Simulation summary

| compound | symmetry | case | functional | remark | result |
|---|---|---|---|---|---|
| hydroxylated wurtzite ZnO(0001), with 5.6 bridging OH per nm² | - | Si atom (in H8NSi3; bonded to 2 H and N, and to O of the surface; Si-N 1.80 Å, Si-surface O 1.60 Å) of reacted trisilylamine (split into H8NSi3 (on O and Zn) and H (on Zn)), coverage 0.92 per nm² | HSE06 ΔSCF on r2SCAN+rVV10 geometries | its lab check passed, but had no case like this; the slab has an unscreened polarization field; the slab's own field lowers the top's lines by roughly 0.2 eV against the substrate's; other products may be lower | Si 2p3/2 core ionization energy (relative to the vacuum level of the surface with no adsorbate, calibrated using one experimental peak) 104.46 eV |
| InP | - | Re_In, lowest formation energy configuration for each q | DD-r2SCAN | - | donor level (+/0) above Ev 0.59 eV; pressure dependence of the (+1/0) level above EV, d(ET − EV)/dP -19 meV/GPa; pressure coefficient of the (+1/0) transition level relative to the conduction band, as depth below the CBM 106 meV/GPa |
| zinc-blende GaSb | F-43m | W on Ga's site, charge +1, 2 unpaired electrons, no free-carrier scattering | r2SCAN + T-matrix and Boltzmann transport | this method missed its lab check on dopants that give free carriers; the defect's scattering is probably a little low; leaves out scattering by the defect's spin or reorientation | defect concentration at which κ_latt(300 K) is 10% below its defect-free value 8.1e+18 cm^-3; defect concentration at which κ_latt(300 K) is 50% below its defect-free value 1.2e+20 cm^-3 |
| gaseous FCN | - | name: cyanogen fluoride | binary-encounter-Bethe (BEB) theory on G0W0 levels//ωB97X-D3(BJ) | not checked against measurements | incident electron energy at maximum ionization cross section 99 eV |
| a-In-Ga-O (cation ratio In:Ga = 1:5) | - | Ga atom (bonded to 4 O; 3.96 Å from the defect) at an O vacancy with one H 4.1 Å away (charge +1; as H on metal; the missing O was bonded to 3 Ga; the metals nearest to the vacant site are Ga at 2.2 Å, Ga at 2.6 Å, Ga at 2.9 Å, Ga at 3.1 Å and Ga at 3.1 Å) | r2SCAN | such values missed their lab check; a learned potential made the glass | ⁷¹Ga quadrupolar coupling constant C_Q -18.4 MHz; electric-field-gradient (EFG) asymmetry η 0.69 |
| adsorbate-free β-Si3N4(10-10) | - | C atom (in C6H6N; bonded to H and 2 C, and to Si of the surface) of reacted aniline (split into C6H6N (on Si) and H (on N)), at a coverage of 0.76/nm² | r2SCAN on r2SCAN+rVV10 geometries | other products may be lower | ground-state q_Bader(C) -0.41 e |
| solid La(C12H24N3)3 (C12H24N3 has SMILES CC(C)N=C([N-]C(C)C)N1CCCCC1) | - | molecular crystal, space group P-1, Z = 2 in the primitive cell, hypothetical structure based on the Ce analogue | rev-vdW-DF2 | - | mean bond length ⟨d(La–N)⟩ 2.533 angstrom; intermolecular d_min(H···H) 2.18 angstrom; minimum intermolecular C–H distance 2.84 angstrom; intermolecular d_min(C···C) 3.53 angstrom |
| the aqueous cleavage of the Si-P bond of SiH2(OH)-PH2 (a cluster model of phosphorus-doped silicon) by F⁻ with NH4⁺ | - | 3 further explicit waters, etchant at 1 mol/L, its parts already together, associative path | ωB97M-V/C-PCM//B3LYP-D4 | this method missed its lab check | Δ‡G at 25 °C (greatest increase from the reactants or any preceding local minimum) 39.3 kJ/mol; common logarithm of the transition-state theory (TST) rate per bond per second with 1 molar pre-associated etchant at 25 °C 5.9 |
| amorphous mixed oxide of indium, gallium and zinc in the atomic proportions 4:1:1 | - | In atom (bonded to 5 O; 2.48 Å from the defect) at interstitial H (charge -1; as H on metal; nearest metals Ga at 1.6 Å, Zn at 1.8 Å, In at 2.5 Å, Zn at 2.7 Å and Ga at 3.1 Å) | r2SCAN | not checked against measurements; a learned potential made the glass; usually not the lowest form at this charge; includes a lasting rearrangement of the glass; without the cell's charged background, about 0.2 eV higher per unit of positive charge; with the core hole its sign may differ | initial-state chemical shift of the In 1s binding energy from its mean in the defect-free film 0.45 eV; ΔEB(In 1s, initial state) with respect to the same site in the defect-free cell 0.09 eV |
| Sn(CH2)(CH3)3 + CHF3 abstraction channel of the gas-phase Sn(CH3)4 + CF3 reaction | - | - | ωB97M-V//ωB97X-D3(BJ) | - | ΔrH(298 K) -15.4 kJ/mol; ΔrG(100 °C, 1 bar) -26.2 kJ/mol; ΔrG(200 °C, 1 bar) -29.0 kJ/mol; ΔrG(300 °C, 1 bar) -31.8 kJ/mol; ΔrG(400 °C, 1 bar) -34.7 kJ/mol |
| hydroxylated anatase TiO2(001) with 4.7 terminal OH/nm² | - | reaction O-H* + Zr(NMe2)4 → O-Zr(NMe2)3* + HNMe2 (first ligand exchange), A = 1.28 nm² per surface cell | HSE06-D3(BJ)//r2SCAN+rVV10 | not checked against measurements; other bonds change too | reaction energy from separated reactants to separated products -2.88 eV; reaction energy from separated reactants to adsorbed products, before desorption -3.81 eV; desorption energy of the volatile product 0.93 eV |
| bare GaAs (110) substrate | - | S atom (in F3S, which has no bond to the surface; bonded to 3 F) of reacted SF6 (split into F3S (with no bond to the surface) and 3 × F (on Ga)), at a coverage of 0.74/nm² | r2SCAN ΔSCF on r2SCAN+rVV10 geometries | not checked against measurements; other products may be lower; less sure, as electrons probably drifted into a level that the hole pulls down; a charge-transfer final state, so the main line may lie higher | XPS chemical shift of S 2p3/2 vs. S bonded to 6 F in SF6(g) -5.50 eV; final-state term of ΔBE(S 2p3/2) vs. gas-phase SF6 (reference S bonded to 6 F) -3.27 eV |
| AlRh | #221 | S_i migration, exposed to S2 at 1 bar, extrapolated from infinite dilution, ignoring compound formation | PBEsol + harmonic transition-state theory on rescaled r2SCAN geometries and vibrations | not checked against measurements; the small cell strains the interstitial, raising its energy; the small cell strains the saddle, raising its energy | common logarithm of the permeability coefficient in atoms per metre per second at 100 °C -51.9; common logarithm of the permeability coefficient in atoms per metre per second at 400 °C -21.0; common logarithm of the permeability coefficient in atoms per metre per second at 800 °C -6.6 |
| HCl on the Si-terminated PtSi(011) surface (axes b < a < c) with a precoverage of 6.3 Cl per nm² | - | in-plane cell area 1.58 nm² | r2SCAN+rVV10//rev-vdW-DF2 | the same calculation in rev-vdW-DF2 missed its lab check on clean surfaces | adsorption energy ΔE_ads (exothermic negative) -0.17 eV; weakening of adsorption relative to the clean surface (positive if weaker) 0.10 eV |
| the reaction Al(CH3CH(CH2)CH3)2(Cp)* → Al(CH3CH(CH2)CH3)(Cp)* + CH3CH(CH2)CH3* on Al/Ru-terminated RuAl(110) | - | - | optB88-vdW//rev-vdW-DF2 | the same calculation in rev-vdW-DF2 missed its lab check; an adsorbate's ring lies on the surface, and has nearly left its metal; the barrier may be too low, as DFT didn't follow the whole path | barrier height from the adsorbed reactant to the transition state 0.61 eV |
| transition state of the gas-phase oxygen transfer Ir(EtCp)(CO) + N2O → IrO(EtCp)(CO) + N2 | - | reaction step 2 of 2 on the singlet potential energy surface | ωB97X-D3(BJ) | - | N-O bond length (bond that breaks during the reaction) 1.63 angstrom; Mayer bond order (MBO) of the N–O bond cleaved during the reaction 0.52; Ir–O distance (bond formed in the reaction) 2.04 angstrom; iridium-oxygen bond order from Mayer analysis for the bond that the reaction forms 0.87 |
| gaseous CHBr | - | name: bromomethylene | binary-encounter-Bethe (BEB) theory on G0W0 levels//ωB97X-D3(BJ) | not checked against measurements; a ground state's spin is unsure | incident electron energy at maximum ionization cross section 65 eV |
| nickel interstitial in amorphous Zr2Al2O7 | - | charge state -1, EF at midgap, averaged over the lowest-energy site of each cell | DD-PBE0 on r2SCAN geometries | not checked against measurements; a learned potential made the glass; charge or spin leaves the guest in some cells | dissolution energy with respect to a free Ni atom 0.31 eV |
| bixbyite In2O3 | Ia-3 | Hf on In's site next to a vacancy of O, on the In site with 6 O neighbours at a mean 2.19 Å, net spin 0 μB at charge +3 and 1 μB at charge +2 | r2SCAN | the pair isn't bound at some charges | configuration-coordinate difference ΔQ between the q = +3 and q = +2 equilibrium geometries 2.53 amu^½ Å; max. atomic displacement, +3/+2 0.14 angstrom |
| CoSi2 | #225 | O bound to the Si vacancy, 1 Si and 2 Co around the oxygen atom | PBEsol on rescaled r2SCAN geometries | not checked against measurements | vacancy trapping energy of interstitial oxygen neglecting zero-point energy (positive when trapping is favorable) 0.52 eV; energy released when the vacancy captures an interstitial O atom (positive if exothermic, with r²SCAN zero-point correction) 0.52 eV |
| CH3CH2I* dissociation to CH3CHI* and H* on the PhEt-covered Ru(0001) surface (1.3 PhEt/nm²) | - | 1.59 nm² cell, PhEt: ethylbenzene | harmonic transition-state theory on r2SCAN+rVV10//rev-vdW-DF2 | the same calculation in rev-vdW-DF2 missed its lab check on clean surfaces' barriers; any barrier to entering the layer is left out; further bonds break past the saddle | log10(sr) at 300 °C, with sr the reactive sticking coefficient without blocking by the layer -1.8 |
| bromellite (BeO) | - | Ir_Be | r2SCAN with HSE06 band edges | spin-orbit coupling matters here, and is left out; less sure for a partly filled d or f shell; the host's gap may be too narrow | donor level (+/0) above Ev 4.05 eV; donor level (+/0) below Ec 5.51 eV; acceptor level (0/-) above Ev 5.65 eV; acceptor level (0/-) below Ec 3.92 eV; double acceptor level (-/2-) above Ev 6.65 eV; double acceptor level (-/2-) below Ec 2.91 eV |
| a-HfO2 on a-SiO2 | - | O vacancy with added 2 H (charge -2; 1.1 Å into the amorphous HfO2 from the interface; nearest its centre are H at 0.9 Å, H at 1.1 Å and Hf at 1.6 Å) in a stack | PBEsol on HSE06 geometries | atoms' shifts narrowly missed their lab check; one small model of the interface | defect-induced O 1s BE shift in the initial-state approximation (one atom, 3.0 Å from the defect center) -0.74 eV; defect-induced Hf 4f BE shift in the initial-state approximation (one atom, 3.0 Å from the defect center) -0.31 eV; initial-state O 1s core-level binding-energy shift from the defect, 2-atom mean at 3.1 Å from the defect's centre, sort ranked 3rd highest in value of 3 there -0.62 eV; initial-state contribution to the defect-induced O 1s binding-energy shift ΔEB of an individual atom 3.1 Å from the defect center (algebraically 2nd highest of 3 distinct shifts at that distance) -0.54 eV; initial-state O 1s BE shift due to the defect for the atom with the highest of 3 distinct values 3.1 Å from its center -0.36 eV; defect-induced O 1s BE shift in the initial-state approximation (one atom, 3.2 Å from the defect center) -0.76 eV |
| Ge | - | In_Ge–F_i complex, lowest formation energy configuration for each q | DD-r2SCAN | the pair may not be bound | transition level (0/2-) above Ev 0.49 eV; pressure dependence of the (0/-2) level above EV, d(ET − EV)/dP -20 meV/GPa; pressure coefficient of the (0/-2) transition level relative to the conduction band, as depth below the CBM 68 meV/GPa |